Zn2SnO4 (P4122) doped to 1.5×10²¹ cm⁻³ with In on the Zn sublattice (6.25% of sites), uncharged dopants in a regular array, each next to 6 oxygen atoms, r2SCAN lattice as before doping, point symmetry 2 at the dopant, SOC ignored
functional: r2SCAN
remark: not checked against measurements; another form is close in energy, and other methods may prefer it
VBM shift upon doping, with host-core alignment: -0.066 eV
VBM spectral weight: 95 %
percentage contribution of indium to the valence band maximum (VBM): 0.2 %
energy shift of the bottom of the conduction band on doping, with the cores of the host atoms lined up: -0.125 eV
unfolded spectral weight of the conduction band minimum: 99 %
fraction of the conduction band edge state on indium: 3.9 %

Ge-doped ZnO (P63mc, 2.08% of Zn sites substituted, 8.8×10²⁰ cm⁻³), neutral dopants in a periodic supercell, lattice constants fixed at the undoped r2SCAN values, 3m site symmetry, without SOC
functional: TASK on r2SCAN geometries
remark: not checked against measurements
VBM shift upon doping, with host-core alignment: -0.022 eV
VBM spectral weight: 90 %
percentage contribution of germanium to the valence band maximum (VBM): 0.0 %
energy shift of the bottom of the conduction band on doping, with the cores of the host atoms lined up: -0.212 eV
unfolded spectral weight of the conduction band minimum: 96 %
fraction of the conduction band edge state on germanium: 3.3 %

F-43m InP containing 6.1×10²⁰ cm⁻³ of Zr_In defects (3.12% of In sites), supercell with periodic neutral dopants, lattice constants from r2SCAN+rVV10 for the undoped host, -42m site, no spin-orbit
functional: LAK on r2SCAN geometries
remark: not checked against measurements; another form is close in energy, and other methods may prefer it
VBM shift upon doping, with host-core alignment: -0.087 eV
VBM spectral weight: 94 %
percentage contribution of zirconium to the valence band maximum (VBM): 1.7 %
difference in valence band edge energy between spin channels (minority minus majority): 0.006 eV
energy shift of the bottom of the conduction band on doping, with the cores of the host atoms lined up: 0.052 eV
unfolded spectral weight of the conduction band minimum: 96 %

P63mc 4H-SiC with 2.78% Se occupancy of the C sublattice (1.3×10²¹ cm⁻³), supercell with periodic neutral dopants, hexagonal site, 4 nearest-neighbour Si, lattice vectors of the undoped host (r2SCAN), site symmetry m, scalar-relativistic (no SOC)
functional: LAK on r2SCAN geometries
remark: not checked against measurements; another form is close in energy, and other methods may prefer it
VBM shift upon doping, with host-core alignment: 0.009 eV
VBM spectral weight: 91 %
percentage contribution of selenium to the valence band maximum (VBM): 7.3 %